{"compound": "YTaO4 (yttrium tantalum oxide)", "space_group": "P21, No. 4", "method": "MACE-MPA-0+D3(BJ) (machine-learned potential)", "frequency of the lowest Γ-point optical mode (negative values denote imaginary frequencies) [cm-1]": 99.48}
{"compound": "Fe3Co4 intermetallic", "space_group": "I4mm, No. 107", "method": "DFT-PBEsol", "enthalpy of formation [eV per atom]": 0.02}
{"compound": "MoN", "space_group": "P63/mmc", "system": "(11-20) surface, 5.7 Å film", "method": "AM05", "electron work function [eV]": 3.90, "experiment": "MoN (phase not stated): work function = 5.33 eV (capacitor top electrode material)"}
{"compound": "CdHgTe2 (cadmium mercury telluride)", "space_group": "Cm, No. 8", "method": "r²SCAN+D3(BJ)", "remark": "doubtful: it includes the strain energy of another functional's geometry", "enthalpy of formation [eV per atom]": -0.35}
{"compound": "W3MoSi8 (tungsten molybdenum silicide)", "space_group": "Cmmm, No. 65", "method": "DFT-r2SCAN", "mean density of states in a window of roughly ±0.4 eV centred on E_F [states/eV per atom]": 0.095}
{"compound": "GeSe2", "system": "neutral selenium on the germanium site (Se_Ge) in a sheet, 36-atom cell", "method": "PBE+D3(BJ)", "EA [eV]": 4.40}
{"compound": "Ta2O5 (tantalum oxide)", "space_group": "Cmmm, No. 65", "system": "(110) slab, 7.4 Å film", "method": "HSE06@PBE", "computed E_gap [eV]": 4.63, "experiment": "bulk Ta2O5 (phase not stated): band gap = 4.0 eV"}
{"compound": "Nb2WMoS8 (niobium tungsten molybdenum sulfide)", "space_group": "P3m1, No. 156", "method": "PBE+D3(BJ)", "lattice parameter a [Å]": 3.223, "lattice parameter c [Å]": 23.97}
{"compound": "diamond cubic Si", "space_group": "Fd-3m", "system": "(110) surface, 3.8 Å film, hydrogen-capped", "method": "revTPSS", "E_vac − E_VBM [eV]": 5.18}
{"compound": "PdAuSn8 intermetallic", "space_group": "C222, No. 21", "system": "(010) slab, 11.6 Å film", "method": "DFT-PBEsol", "remark": "doubtful", "mean density of states in a window of roughly ±0.2 eV centred on E_F [states/eV per atom]": 0.452}
{"compound": "BiSbS3", "space_group": "R3m, No. 160", "system": "two-dimensional (2D) nanosheet, 3 layers", "method": "PBE+D3(BJ)", "cleaving energy [J m-2]": 0.35}
{"compound": "Li2HgI4 (lithium mercury iodide)", "space_group": "P-42m, No. 111", "method": "PBE+D3(BJ)", "c33 [GPa]": 21.07, "c44 [GPa]": 9.44, "highest zone-center phonon frequency of the computed cell [cm-1]": 328.7, "VRH Poisson's ratio": 0.336, "v_L (polycrystal) [km/s]": 2.209, "transverse wave speed c_T in a polycrystalline solid [km/s]": 1.098}